Computed values

At the r2SCAN+D3(BJ)-ATM level, CsCNS [Pnma] shows a calculated minimum direct energy gap of 4.735 eV.

According to PBEsol, the (001) surface plane of alpha-MoSi$_2$ (film thickness 3.9 Å) has a mean NN distance of 2.479 Å, a film thickness measured between the outermost atomic centers of 2.436 Å and a closest atom–atom distance of 2.436 Å.